intermetallic La<sub>3</sub>Cu<sub>3</sub>Au (space group Imm2, #44) / r2SCAN meta-GGA / bulk modulus of elasticity: 55.4 GPa
CaNi<sub>2</sub>PH (space group Cmcm, #63) / r2SCAN meta-GGA / nearest-neighbour Ni–H distance: 1.79 Å / nearest-neighbour Ni–P distance: 2.25 Å / nearest-neighbour Ca–H distance: 2.50 Å
La<sub>2</sub>Ta<sub>3</sub>O<sub>8</sub>S<sub>2</sub> (space group Pnnm, #58) / r2SCAN meta-GGA / nearest-neighbour Ta–O distance: 1.84 Å / nearest-neighbour Ta–S distance: 2.45 Å / nearest-neighbour La–O distance: 2.47 Å
Fe<sub>4</sub>P<sub>6</sub>ON<sub>12</sub> (space group I-43m, #217) / r2SCAN meta-GGA / EFG V<sub>zz</sub> (Fe): 15.9 ×10²¹ V/m² / (V<sub>xx</sub> − V<sub>yy</sub>)/V<sub>zz</sub> at the Fe site: 0.10 / EFG V<sub>zz</sub> (P): -1.01 ×10²¹ V/m² / (V<sub>xx</sub> − V<sub>yy</sub>)/V<sub>zz</sub> at the P site: 0.17 / EFG V<sub>zz</sub> (O): 0.106 ×10²¹ V/m² / (V<sub>xx</sub> − V<sub>yy</sub>)/V<sub>zz</sub> at the O site: 0.37
(O2)Bi2F6 (space group Cmce) / HSE06 hybrid DFT / largest magnitude of the magnetisation integrated over one O-centred atomic sphere: 0.55 Bohr magnetons
Ti<sub>2</sub>MnNiRh<sub>2</sub>Al<sub>2</sub> (space group P-4m2, #115) / r2SCAN meta-GGA / ρλ along the worst axis: 21.3 ×10⁻¹⁶ Ω m² / spin polarisation of the current: 11 %
intermetallic CoCu (space group P-3m1, #164) / r2SCAN meta-GGA / Co 3d PDOS per atom integrated over occupied states: 7.8 / DOS-weighted average of E − E<sub>F</sub> over occupied Co 3d states: -2.77 eV / Cu 3d PDOS per atom integrated over occupied states: 9.8 / DOS-weighted average of E − E<sub>F</sub> over occupied Cu 3d states: -3.09 eV
Mn<sub>2</sub>SiB<sub>2</sub> (space group Cmmm, #65) / r2SCAN meta-GGA / Mn 3d PDOS per atom integrated over occupied states: 5.9 / DOS-weighted average of E − E<sub>F</sub> over occupied Mn 3d states: -2.93 eV / Si 3p PDOS per atom integrated over occupied states: 2.8 / DOS-weighted average of E − E<sub>F</sub> over occupied Si 3p states: -5.72 eV / B 2p PDOS per atom integrated over occupied states: 2.7 / DOS-weighted average of E − E<sub>F</sub> over occupied B 2p states: -6.18 eV
PtAuZn4 (space group C2/m) / r2SCAN meta-GGA / Pt 5d contribution to N(E<sub>F</sub>) in states per eV per Pt atom: 0.25 / Au 5d contribution to N(E<sub>F</sub>) in states per eV per Au atom: 0.059 / Zn 3d contribution to N(E<sub>F</sub>) in states per eV per Zn atom: 0.007
potassium rhodium neptunium oxide K<sub>2</sub>RhNp<sub>3</sub>O<sub>12</sub> (space group P1, #1) / r2SCAN+U / average Bader volume of K: 22.2 Å³ / average Bader volume of Rh: 10.8 Å³ / average Bader volume of Np: 14.4 Å³ / average Bader volume of O: 15.9 Å³
Y₂TiMoO₈ (space group I-4, #82) / r2SCAN meta-GGA / CBM effective mass: 3.60 m_e
Nb<sub>4</sub>GaC<sub>2</sub>S (space group P-6m2, #187) / r2SCAN meta-GGA / average Bader volume of Nb: 12.9 Å³ / average Bader volume of Ga: 20.1 Å³ / average Bader volume of C: 11.4 Å³ / average Bader volume of S: 18.2 Å³
Ag<sub>2</sub>SiTeS<sub>4</sub> (space group P1, #1) / r2SCAN+rVV10 shifted to the HSE06 gap / static index of refraction (electronic only): 3.06 / ion-clamped dielectric constant: 9.36 / refractive index at a wavelength of 589 nm: 4.09 / optical birefringence (λ → ∞): 0.869 / birefringence at 589 nm: 1.949 / direct-transition absorption onset at α = 1 × 10⁴ cm⁻¹: 2.00 eV
intermetallic SrAl<sub>2</sub>Sn<sub>2</sub> (space group I4/mmm, #139) / r2SCAN meta-GGA / EFG V<sub>zz</sub> (Sr): -1.07 ×10²¹ V/m² / (V<sub>xx</sub> − V<sub>yy</sub>)/V<sub>zz</sub> at the Sr site: 0.00 / Sr NQCC (absolute value): 7.88 MHz / highest-frequency Sr NQR line: 1.31 MHz / EFG V<sub>zz</sub> (Al): -2.22 ×10²¹ V/m² / (V<sub>xx</sub> − V<sub>yy</sub>)/V<sub>zz</sub> at the Al site: 0.00
potassium gallium fluoride K<sub>3</sub>GaF<sub>6</sub> (space group R-3, #148) / r2SCAN meta-GGA / nearest-neighbour Ga–F distance: 1.90 Å / nearest-neighbour K–F distance: 2.54 Å
intermetallic ScPd<sub>2</sub>In<sub>4</sub> (space group P4/mmm, #123) / r2SCAN meta-GGA / average Bader volume of Sc: 11.8 Å³ / average Bader volume of Pd: 22.0 Å³ / average Bader volume of In: 21.8 Å³